Computed values

Crystal  System  Theory  Remark  Adsorption energy (negative if bound) [eV]
MeOH adsorbed on Si0.5Ge0.5(100)-(2×1), with one Cl on each dimer atom  molecular adsorbate, areal density 0.82 nm⁻²  r2SCAN+rVV10  not checked against measurements; one random arrangement of the alloy  -0.34